Relaxed structures from a DFT study of these cases:
- an O vacancy with added NH near the interface of amorphous Al2O3 on amorphous In3GaZn2O8
- an O vacancy near the interface of amorphous Al2O3 on amorphous In3GaZn2O8

They can include metastable forms and reference structures, such as a clean host or a free molecule. Learned potentials proposed many of the starting structures, and made any amorphous part.

A periodic cell (Al52Ga10HIn30NO157Zn20, charge +6), relaxed in r2SCAN:
271
Lattice="11 0 0 0 11 0 0 0 26.1985" pbc="T T T"
O 0.341 10.052 0.233
In 8.225 3.536 0.339
O 7.554 9.454 0.293
O 5.463 7.1 0.407
In 2.57 3.719 0.623
Zn 3.607 0.312 0.743
Zn 6.9 0.207 0.795
O 9.202 5.168 1.031
Ga 5.713 5.26 0.992
O 6.028 3.222 1.129
In 3.462 7.433 1.125
In 9.43 9.13 1.079
O 1.332 7.73 1.186
O 3.85 5.194 1.421
In 0.08 6.043 1.402
Zn 0.086 2.394 1.624
O 9.211 2.313 1.717
O 3.284 9.659 1.737
O 3.317 2.019 1.902
Zn 1.349 9.711 1.964
O 1.037 3.958 2.289
O 9.432 7.499 2.406
O 5.856 0.108 2.456
O 0.871 0.791 2.587
O 8.874 10.582 2.57
O 6.485 5.682 2.722
Zn 8.42 5.756 2.709
In 5.357 2.137 2.762
O 3.996 7.247 3.184
Zn 4.137 5.16 3.399
Ga 10.341 0.112 3.541
Ga 2.364 1.535 3.461
Zn 8.883 2.735 3.542
In 4.303 9.48 3.55
O 0.556 6.511 3.627
O 0.226 9.436 3.628
O 7.176 1.978 3.943
O 9.397 4.52 4.013
Ga 10.178 7.735 4.113
In 7.268 10.709 4.137
O 4.703 3.495 4.226
Zn 2.32 7.106 4.242
O 3.542 0.36 4.294
In 0.621 4.44 4.308
O 6.129 8.953 4.31
In 6.36 6.895 4.559
O 10.05 1.523 4.656
O 2.644 5.278 4.802
O 1.773 2.553 4.9
O 8.505 7.122 5.008
O 2.948 8.693 5.2
Zn 1.192 9.473 5.321
In 6.327 2.859 5.638
O 8.825 10.181 5.576
O 6.8 4.984 5.732
O 10.823 8.116 5.908
Zn 4.315 0.492 6.036
O 6.362 0.552 6.031
In 8.922 5.03 6.044
In 3.154 3.834 6.094
O 0.064 4.807 6.318
O 5.136 6.895 6.316
In 9.106 1.042 6.491
Zn 1.159 1.578 6.492
O 4.508 2.369 6.655
O 8.162 2.972 6.803
In 8.832 8.418 6.812
O 1.271 10.639 6.803
Zn 0.364 6.55 7.027
In 3.825 8.226 7.104
Zn 5.815 5.446 7.353
O 10.671 1.716 7.631
O 9.321 6.449 7.65
O 4.284 10.284 7.623
O 2.064 2.906 7.735
O 1.756 7.736 7.845
O 7.116 8.796 7.959
In 6.387 10.815 8.038
Ga 0.859 9.433 8.113
O 4.137 4.721 8.161
O 8.294 0.624 8.445
In 3.975 2.575 8.691
O 10.109 9.196 8.727
In 7.744 2.804 8.89
O 6.785 4.833 8.967
O 5.882 1.754 9.063
In 0.344 3.018 9.068
Zn 8.628 5.616 9.238
O 4.249 7.961 9.286
O 9.479 3.897 9.726
Zn 2.272 7.482 9.802
In 6.528 8.107 9.802
O 1.725 9.644 9.758
In 3.818 10.142 9.757
O 3.069 1.141 9.966
In 4.735 5.231 10.118
In 9.174 0.134 10.235
O 5.946 10.13 10.211
Ga 10.075 8.114 10.263
O 8.458 7.207 10.415
O 10.739 1.451 10.501
O 0.458 6.939 10.478
Zn 1.242 0.281 10.637
O 1.693 3.691 10.581
O 4.462 3.296 10.877
O 7.921 1.783 10.954
Zn 5.976 2.006 11.088
O 5.976 6.54 11.172
O 3.101 6.219 11.261
Ga 2.826 2.447 11.406
O 9.845 9.542 11.505
In 1.12 5.393 11.703
In 9.35 3.002 11.86
O 3.64 9.574 11.901
Zn 7.842 6.398 12.18
In 4.507 7.647 12.179
Zn 5.553 10.431 12.217
O 1.953 1.031 12.294
O 7.925 4.517 12.623
O 10.808 4.157 12.705
O 6.21 8.756 12.743
O 5.335 1.234 12.761
Ga 9.925 8.91 13.289
O 9.955 1.486 13.385
N 3.308 2.935 13.48
O 8.621 7.594 13.521
Ga 0.75 1.324 13.64
O 0.678 8.306 13.567
In 2.455 9.547 13.604
O 4.046 3.831 13.903
O 1.323 5.633 13.987
O 3.533 7.538 13.978
H 3.417 2.077 14.052
Zn 3.305 5.648 14.105
Ga 6.127 1.423 14.399
Al 7.95 4.238 14.35
Al 0.217 4.259 14.484
O 7.601 2.517 14.555
O 1.326 2.819 14.578
In 7.119 8.75 14.597
O 1.244 10.88 14.632
O 9.419 9.894 14.805
Al 0.856 7.131 14.896
O 6.596 10.735 15.014
O 9.548 4.594 15.107
In 9.147 1.072 15.287
O 7.257 5.6 15.309
O 3.146 9.432 15.626
O 10.326 7.295 15.736
O 4.084 5.828 15.909
O 5.689 7.72 15.927
Al 8.869 6.286 16.01
Al 3.733 7.739 15.956
O 5.293 1.62 16.057
O 2.014 6.973 16.168
Al 9.854 8.967 16.298
Al 1.892 10.505 16.314
O 3.026 3.584 16.44
Al 5.794 5.856 16.379
O 10.545 2.217 16.474
Al 1.409 2.678 16.511
O 0.684 4.457 16.482
O 8.201 8.186 16.573
Al 2.422 5.257 16.722
Al 6.289 0.272 16.844
O 2.145 1.134 16.857
O 8.137 0.33 16.956
Al 4.556 2.933 17.023
O 0.351 9.697 16.954
Al 9.898 3.788 17.162
O 5.797 4.198 17.178
O 8.974 5.341 17.509
Al 6.6 8.232 17.506
O 5.584 9.791 17.469
O 8.229 3.009 17.576
O 6.644 6.392 17.942
O 3.889 7.755 17.892
Al 7.364 4.509 18.02
O 2.64 10.233 18.174
Al 8.091 1.448 18.329
Al 4.146 9.405 18.41
O 4.123 2.151 18.513
O 2.478 5.376 18.474
O 6.42 1.023 18.655
Al 2.562 1.161 18.714
O 1.441 2.678 18.662
Al 0.9 9.635 18.7
O 10.289 3.603 19.031
Al 2.805 6.994 19.087
Al 1.2 4.396 19.285
O 1.395 8.023 19.256
O 6.876 8.485 19.256
O 10.203 9.141 19.282
O 0.845 0.297 19.476
O 9.352 1.012 19.458
Al 10.923 1.937 19.477
O 0.122 5.782 19.577
Al 7.246 6.767 19.694
O 7.579 4.711 19.797
Al 5.116 1.575 19.886
Al 9.472 5.045 19.942
Al 10.687 7.487 19.929
O 8.968 6.817 20.036
O 4.54 9.392 20.137
Al 9.454 10.397 20.242
O 3.381 0.87 20.396
Al 6.323 9.709 20.463
O 3.539 6.721 20.68
O 5.952 2.833 20.943
O 6.028 6.319 20.905
O 1.903 4.255 20.959
O 7.967 10.116 21.033
O 5.756 0.367 21.165
O 0.452 1.96 21.211
Al 6.216 4.577 21.293
Al 0.932 0.238 21.41
Al 3.734 10.409 21.418
O 2.005 9.833 21.485
O 9.861 4.607 21.625
Al 2.972 5.437 21.716
O 0.133 7.448 21.67
O 10.387 10.46 21.713
Al 4.943 7.45 21.797
O 6.2 8.74 22.044
Al 6.564 1.648 22.229
Al 1.367 3.059 22.15
O 4.387 4.531 22.282
Al 1.702 8.211 22.412
Al 0.079 5.734 22.555
O 3.56 8.389 22.629
O 8.203 2.27 22.681
Al 7.624 9.563 22.68
O 7.212 4.813 22.813
O 1.851 6.318 22.774
O 2.749 2.359 23.016
Al 8.834 4.047 22.974
O 4.039 10.934 23.188
O 0.993 0.427 23.381
O 0.65 4.056 23.362
Al 10.48 10.039 23.414
O 7.076 0.072 23.542
Al 4.159 3.285 23.498
O 9.033 8.899 23.489
O 5.121 6.701 23.581
O 5.591 2.255 23.66
Al 2.649 0.775 23.823
O 9.788 5.875 23.775
O 0.758 8.835 23.88
Al 6.536 5.8 24.134
Al 8.528 1.455 24.252
Al 4.12 8.023 24.252
Al 5.431 10.874 24.307
Al 9.239 7.373 24.435
O 9.847 0.317 24.59
O 9.354 3.338 24.619
O 7.521 7.133 24.816
O 5.366 9.171 24.845
Al 0.075 3.819 24.989
O 4.014 3.356 25.279
Al 0.54 0.582 25.369
O 2.79 7.966 25.361
O 2.358 0.497 25.499
O 6.485 4.635 25.48
Al 5.682 2.569 25.574
Al 1.002 8.393 25.638
O 7.455 1.776 25.651
O 5.188 0.762 25.844
O 10.26 7.728 25.827
Al 6.533 8.234 25.812
O 0.525 2.309 25.883
O 0.998 4.942 25.994

A periodic cell (Al52Ga10HIn30NO157Zn20, charge +6), relaxed in r2SCAN:
271
Lattice="11 0 0 0 11 0 0 0 26.1985" pbc="T T T"
O 0.342 10.034 0.248
O 7.578 9.448 0.326
O 5.506 7.119 0.429
In 8.309 3.435 0.459
In 2.609 3.736 0.626
Zn 3.624 0.326 0.72
Zn 6.886 0.195 0.783
Ga 5.781 5.275 0.979
O 9.228 5.126 1.068
In 3.492 7.433 1.103
In 9.443 9.091 1.131
O 6.108 3.232 1.15
O 1.357 7.7 1.181
O 3.915 5.198 1.411
In 0.102 6.013 1.387
Zn 0.133 2.404 1.629
O 3.326 9.665 1.727
O 9.28 2.197 1.811
O 3.389 2.011 1.91
Zn 1.392 9.688 1.948
O 1.11 3.969 2.279
O 9.517 7.442 2.444
O 5.904 0.098 2.493
O 0.925 0.768 2.597
O 6.558 5.677 2.745
O 8.952 10.468 2.707
In 5.446 2.135 2.777
Zn 8.504 5.694 2.76
O 4.055 7.264 3.162
Ga 2.424 1.505 3.441
Zn 4.24 5.182 3.372
In 4.413 9.49 3.503
Ga 10.435 0.087 3.582
Zn 9.043 2.652 3.646
O 0.307 9.392 3.637
O 0.635 6.485 3.723
O 7.284 1.929 3.95
O 9.582 4.459 4.128
Ga 10.267 7.723 4.143
O 4.802 3.512 4.223
In 7.387 10.689 4.207
O 3.551 0.315 4.33
In 0.754 4.413 4.321
Zn 2.418 7.11 4.252
O 6.22 8.953 4.312
In 6.457 6.9 4.547
O 10.209 1.431 4.818
O 2.715 5.28 4.826
O 1.851 2.551 4.876
O 8.593 7.079 5.043
O 3.083 8.68 5.24
Zn 1.347 9.455 5.26
In 6.547 2.746 5.686
O 6.926 4.849 5.742
O 8.882 10.149 5.744
Zn 4.438 0.438 6.012
In 3.38 3.765 5.952
O 10.924 8.086 5.968
O 6.441 0.486 6.066
In 8.995 4.986 6.088
O 5.327 6.909 6.327
Zn 1.351 1.508 6.508
O 4.697 2.322 6.628
O 0.177 4.65 6.626
In 9.5 0.877 6.74
O 1.006 10.629 6.709
O 8.434 2.837 6.861
In 8.872 8.361 6.863
Zn 0.438 6.524 7.018
In 3.986 8.212 7.105
Zn 5.934 5.398 7.321
O 2.255 2.883 7.599
O 9.376 6.393 7.67
O 4.344 10.3 7.652
O 1.867 7.653 7.829
O 7.157 8.784 8.029
Ga 0.861 9.281 7.97
O 4.226 4.723 8.105
In 6.496 10.808 8.074
O 10.988 1.589 8.189
In 0.445 3.619 8.536
O 8.449 0.558 8.602
In 4.133 2.605 8.615
O 10.151 9.084 8.695
In 7.865 2.779 8.895
O 6.862 4.771 8.994
O 5.989 1.736 9.083
Zn 8.62 5.627 9.267
O 4.3 7.94 9.299
O 1.728 9.84 9.516
Zn 1.15 0.732 9.551
O 9.594 3.92 9.699
Zn 2.337 7.428 9.747
In 3.777 10.17 9.752
In 6.558 8.17 9.877
O 3.027 1.275 9.98
In 4.824 5.316 10.01
O 5.894 10.173 10.241
Ga 10.083 8.119 10.275
O 1.598 3.879 10.354
In 9.279 0.194 10.457
O 0.526 7.028 10.517
O 8.481 7.186 10.456
O 4.541 3.384 10.774
O 8.01 1.856 10.971
Zn 6.015 2.02 11.083
Ga 2.836 2.769 11.143
O 0.079 1.011 11.183
O 3.128 6.212 11.224
O 6 6.565 11.185
O 9.691 9.456 11.575
In 1.139 5.46 11.727
In 9.3 3.201 11.846
O 3.576 9.563 11.87
Zn 7.792 6.438 12.211
In 4.486 7.624 12.172
Zn 5.482 10.453 12.231
O 7.847 4.55 12.629
O 5.348 1.27 12.728
O 2.275 1.813 12.721
O 10.856 4.163 12.678
O 6.154 8.775 12.745
Ga 0.431 1.019 13.033
O 2.995 3.817 13.178
Ga 9.812 8.852 13.35
O 9.812 1.687 13.452
In 2.362 9.367 13.528
O 8.521 7.543 13.64
O 0.557 8.256 13.619
N 2.487 2.705 13.785
O 3.476 7.452 13.949
O 1.182 5.693 14.036
Zn 3.194 5.543 14.119
O 1.201 10.927 14.291
Ga 6.053 1.436 14.398
Al 7.853 4.254 14.359
H 3.169 2.31 14.461
O 1.307 2.808 14.472
Al 0.116 4.314 14.482
O 7.495 2.554 14.609
In 7 8.76 14.63
O 9.352 9.928 14.809
O 9.461 4.671 15.033
Al 0.744 7.135 14.993
O 6.514 10.75 15.018
In 9.08 1.116 15.312
O 7.146 5.598 15.307
O 2.994 9.402 15.545
O 10.233 7.338 15.832
O 4.01 5.776 15.876
Al 3.651 7.724 15.95
O 5.578 7.707 15.921
O 5.193 1.616 16.046
Al 8.771 6.306 15.982
Al 1.765 10.535 16.142
O 1.96 6.962 16.202
Al 9.732 9.017 16.343
O 10.496 2.27 16.433
O 2.969 3.538 16.374
O 0.639 4.44 16.415
Al 5.708 5.839 16.392
Al 1.325 2.674 16.647
O 8.077 8.22 16.559
Al 2.372 5.235 16.707
Al 6.216 0.276 16.847
O 2.066 1.112 16.756
O 0.287 9.759 16.871
O 8.085 0.316 16.957
Al 4.489 2.908 17.058
Al 9.815 3.779 17.209
O 5.716 4.181 17.204
O 5.504 9.789 17.449
O 8.888 5.322 17.46
Al 6.496 8.221 17.513
O 8.165 2.99 17.584
O 6.574 6.384 17.931
O 3.845 7.747 17.88
Al 7.297 4.499 18.029
O 2.606 10.242 18.144
Al 8.025 1.431 18.345
Al 4.09 9.397 18.428
O 4.03 2.111 18.531
O 2.459 5.336 18.453
O 6.34 1.04 18.614
O 1.387 2.671 18.597
Al 0.873 9.632 18.637
Al 2.507 1.083 18.728
O 10.235 3.58 19.032
Al 2.76 6.969 19.078
O 1.357 8.014 19.18
O 6.812 8.48 19.243
O 10.174 9.142 19.209
Al 1.164 4.403 19.304
O 0.811 0.302 19.431
O 9.303 0.99 19.45
Al 10.865 1.925 19.485
O 0.076 5.775 19.491
Al 7.215 6.768 19.689
O 7.548 4.714 19.79
Al 5.058 1.548 19.917
Al 9.441 5.065 19.942
Al 10.664 7.475 19.913
O 8.931 6.827 19.996
O 4.511 9.371 20.145
Al 9.435 10.365 20.226
O 3.34 0.792 20.426
Al 6.295 9.703 20.475
O 3.491 6.716 20.674
O 5.915 2.836 20.936
O 5.992 6.316 20.891
O 1.891 4.253 20.953
O 7.962 10.047 21.013
O 5.809 0.379 21.13
O 0.458 1.96 21.18
Al 6.183 4.579 21.304
Al 0.92 0.229 21.405
O 1.914 9.765 21.429
Al 3.642 10.278 21.465
O 9.854 4.627 21.609
O 0.095 7.443 21.642
Al 2.944 5.444 21.748
O 10.357 10.481 21.697
Al 4.919 7.449 21.777
O 6.175 8.738 22.048
Al 1.352 3.059 22.149
Al 6.585 1.653 22.218
O 4.379 4.54 22.292
Al 1.633 8.158 22.387
Al 0.072 5.771 22.535
O 3.546 8.45 22.583
O 8.21 2.309 22.678
Al 7.612 9.556 22.677
O 7.195 4.835 22.809
O 1.853 6.317 22.82
O 2.744 2.381 23.02
Al 8.845 4.116 23
O 4.03 10.94 23.177
O 1.015 0.42 23.326
O 0.617 4.048 23.347
Al 10.47 10.032 23.396
O 7.077 0.083 23.51
Al 4.165 3.286 23.504
O 9.019 8.904 23.501
O 5.087 6.732 23.571
O 5.596 2.246 23.654
Al 2.647 0.793 23.813
O 9.759 5.863 23.76
O 0.74 8.83 23.878
Al 6.501 5.812 24.131
Al 8.58 1.516 24.249
Al 4.111 8.086 24.219
Al 5.441 10.92 24.287
Al 9.231 7.369 24.436
O 9.873 0.332 24.57
O 9.36 3.337 24.64
O 7.507 7.137 24.805
O 5.38 9.205 24.837
Al 0.091 3.806 24.986
O 4.029 3.341 25.287
Al 0.538 0.566 25.389
O 2.804 8.012 25.355
O 2.354 0.481 25.485
O 6.452 4.624 25.459
Al 5.733 2.617 25.569
Al 1 8.384 25.63
O 7.486 1.774 25.652
O 5.214 0.786 25.845
O 10.258 7.71 25.835
Al 6.545 8.257 25.803
O 0.533 2.295 25.881
O 1.024 4.931 25.977

A periodic cell (Al52Ga10HIn30NO157Zn20, charge +5, net moment 1 μB), relaxed in r2SCAN:
271
Lattice="11 0 0 0 11 0 0 0 26.1985" pbc="T T T"
O 0.341 10.031 0.238
O 7.565 9.455 0.282
In 8.258 3.497 0.418
O 5.475 7.111 0.404
In 2.578 3.715 0.628
Zn 3.63 0.302 0.735
Zn 6.934 0.216 0.796
O 9.207 5.164 1.048
Ga 5.741 5.268 0.984
O 6.057 3.225 1.134
In 3.467 7.428 1.102
In 9.424 9.088 1.099
O 1.333 7.697 1.179
O 3.873 5.194 1.395
In 0.096 5.996 1.433
Zn 0.084 2.421 1.637
O 9.223 2.225 1.732
O 3.296 9.649 1.729
O 3.335 2.009 1.893
Zn 1.36 9.685 1.964
O 1.058 3.974 2.301
O 5.874 0.106 2.446
O 9.471 7.467 2.427
O 0.882 0.765 2.558
O 8.885 10.497 2.615
O 6.511 5.684 2.723
Zn 8.45 5.735 2.735
In 5.377 2.126 2.758
O 3.999 7.242 3.159
Ga 2.364 1.504 3.434
Zn 4.166 5.188 3.369
Ga 10.359 0.097 3.523
Zn 8.939 2.72 3.55
In 4.334 9.465 3.535
O 0.254 9.418 3.639
O 0.568 6.48 3.689
O 7.206 1.972 3.918
O 9.486 4.502 4.101
Ga 10.209 7.732 4.13
In 7.313 10.701 4.148
O 4.728 3.518 4.199
Zn 2.341 7.105 4.24
O 3.554 0.348 4.283
O 6.173 8.943 4.262
In 0.658 4.408 4.363
In 6.392 6.898 4.57
O 10.092 1.496 4.661
O 2.645 5.278 4.812
O 1.78 2.53 4.868
O 8.535 7.116 5.027
O 3 8.673 5.203
Zn 1.238 9.451 5.317
In 6.424 2.84 5.621
O 8.863 10.191 5.632
O 6.828 4.959 5.707
In 3.274 3.759 5.949
O 10.861 8.09 5.933
Zn 4.365 0.46 6.009
O 6.386 0.511 6.004
In 8.925 5.046 6.08
O 5.242 6.962 6.355
In 9.254 1.041 6.547
Zn 1.275 1.491 6.527
O 4.625 2.345 6.609
O 0.101 4.709 6.587
O 8.237 2.965 6.814
In 8.857 8.431 6.823
O 1.345 10.585 6.819
Zn 0.378 6.568 7.072
In 3.857 8.222 7.106
Zn 5.858 5.443 7.342
O 2.197 2.923 7.597
O 4.325 10.279 7.627
O 10.786 1.684 7.747
O 9.326 6.469 7.667
O 1.79 7.731 7.894
O 7.163 8.821 8.002
In 6.425 10.829 8.019
Ga 0.892 9.432 8.139
O 4.184 4.752 8.158
O 8.321 0.628 8.455
In 4.053 2.63 8.61
In 0.368 3.478 8.551
O 10.141 9.204 8.758
In 7.778 2.808 8.892
O 6.819 4.821 8.999
O 5.905 1.756 9.064
Zn 8.606 5.643 9.253
O 4.269 7.974 9.337
O 9.554 3.947 9.655
In 3.833 10.184 9.744
Zn 2.301 7.501 9.836
In 6.546 8.139 9.823
O 1.744 9.716 9.78
O 3.069 1.2 9.857
In 4.779 5.277 10.079
O 5.951 10.157 10.23
In 9.169 0.138 10.251
O 1.621 3.813 10.345
Ga 10.083 8.134 10.29
O 8.472 7.22 10.44
Zn 1.264 0.473 10.453
O 0.482 6.983 10.53
O 10.678 1.403 10.743
O 4.462 3.344 10.839
O 7.916 1.847 10.942
Zn 5.972 2.046 11.093
Ga 2.78 2.607 11.18
O 6.002 6.556 11.194
O 3.119 6.214 11.301
O 9.778 9.52 11.551
In 9.46 3.012 11.737
In 1.122 5.378 11.674
O 3.645 9.605 11.904
O 2.045 1.288 12.236
Zn 7.853 6.399 12.182
In 4.519 7.673 12.16
Zn 5.554 10.47 12.212
O 8.018 4.511 12.575
O 10.952 4.027 12.726
O 5.339 1.266 12.774
O 6.207 8.79 12.754
O 3.147 3.742 13.29
Ga 9.885 8.899 13.315
Ga 0.694 1.26 13.431
O 9.946 1.586 13.483
O 8.605 7.559 13.588
O 0.648 8.357 13.638
In 2.462 9.499 13.591
Zn 3.231 5.63 13.998
O 1.218 5.713 13.997
O 3.529 7.526 13.96
H 3.259 1.993 14.207
N 2.792 2.908 14.213
Al 7.954 4.225 14.296
Ga 6.112 1.429 14.408
O 1.475 2.799 14.536
Al 0.19 4.327 14.508
O 1.333 10.965 14.541
O 7.575 2.529 14.591
In 7.084 8.751 14.61
O 9.408 9.907 14.825
Al 0.82 7.171 14.952
O 6.603 10.746 15.031
O 9.528 4.646 15.055
In 9.12 1.073 15.321
O 7.215 5.566 15.264
O 3.114 9.416 15.618
O 4.056 5.747 15.806
O 10.3 7.309 15.803
Al 3.719 7.719 15.927
O 5.644 7.682 15.909
Al 8.833 6.279 15.963
O 5.257 1.596 16.07
O 2.02 6.968 16.179
Al 5.761 5.813 16.339
Al 9.809 8.981 16.332
Al 1.872 10.513 16.279
O 0.709 4.442 16.406
O 10.549 2.261 16.45
O 3.014 3.54 16.504
O 8.145 8.19 16.557
Al 1.367 2.678 16.731
Al 2.434 5.253 16.701
Al 6.277 0.254 16.853
O 2.111 1.119 16.881
O 0.341 9.72 16.926
O 8.138 0.305 16.987
Al 4.55 2.881 17.087
Al 9.831 3.762 17.198
O 5.758 4.171 17.184
O 5.558 9.767 17.447
O 8.926 5.314 17.457
Al 6.551 8.194 17.499
O 8.187 2.979 17.58
O 6.613 6.361 17.913
O 3.893 7.721 17.881
Al 7.328 4.499 18.017
O 2.639 10.212 18.175
Al 8.058 1.428 18.36
Al 4.139 9.373 18.415
O 2.48 5.354 18.456
O 6.379 1.016 18.634
O 4.079 2.107 18.57
O 1.416 2.692 18.659
Al 0.897 9.619 18.689
Al 2.542 1.088 18.771
O 10.242 3.572 19.027
Al 2.797 6.974 19.085
O 1.384 7.998 19.21
O 6.832 8.456 19.24
Al 1.199 4.421 19.318
O 10.205 9.136 19.259
O 0.84 0.307 19.456
O 9.329 0.992 19.475
Al 10.886 1.932 19.508
O 0.09 5.769 19.499
Al 7.232 6.745 19.684
O 7.565 4.701 19.784
Al 5.098 1.529 19.937
Al 9.459 5.05 19.939
Al 10.678 7.463 19.93
O 8.947 6.811 20
O 4.531 9.362 20.142
Al 9.452 10.367 20.247
O 3.364 0.782 20.451
Al 6.315 9.685 20.47
O 3.516 6.71 20.685
O 5.943 2.82 20.95
O 6.008 6.301 20.889
O 1.902 4.266 20.973
O 7.976 10.033 21.015
O 5.831 0.36 21.142
O 0.466 1.964 21.204
Al 6.194 4.564 21.307
Al 0.931 0.232 21.428
O 1.916 9.76 21.431
Al 3.651 10.258 21.474
O 9.869 4.614 21.61
O 0.101 7.432 21.657
O 10.363 10.494 21.719
Al 2.961 5.449 21.764
Al 4.935 7.44 21.776
O 6.191 8.722 22.044
Al 6.599 1.634 22.239
Al 1.359 3.067 22.164
O 4.392 4.528 22.288
Al 1.635 8.159 22.396
Al 0.083 5.766 22.545
O 3.558 8.452 22.579
O 8.221 2.302 22.687
Al 7.616 9.553 22.681
O 7.201 4.83 22.812
O 1.868 6.322 22.832
O 2.748 2.379 23.024
Al 8.853 4.116 22.997
O 4.033 10.937 23.179
O 1.028 0.418 23.337
O 0.628 4.058 23.362
Al 10.474 10.037 23.414
O 7.071 0.073 23.51
Al 4.171 3.281 23.505
O 9.024 8.907 23.501
O 5.08 6.717 23.561
O 5.598 2.243 23.656
Al 2.657 0.793 23.824
O 9.752 5.861 23.752
O 0.745 8.832 23.878
Al 6.5 5.809 24.13
Al 4.101 8.067 24.22
Al 8.598 1.535 24.267
Al 5.439 10.902 24.294
Al 9.223 7.368 24.429
O 9.882 0.342 24.582
O 9.366 3.341 24.637
O 7.497 7.142 24.791
O 5.364 9.189 24.827
Al 0.091 3.814 25
O 4.022 3.342 25.282
O 2.79 7.998 25.348
Al 0.55 0.57 25.408
O 2.363 0.482 25.494
O 6.465 4.634 25.466
O 7.473 1.784 25.641
Al 5.709 2.586 25.573
Al 0.989 8.377 25.634
O 5.204 0.772 25.839
O 10.247 7.718 25.817
Al 6.528 8.251 25.799
O 0.549 2.305 25.885
O 1.013 4.94 25.991
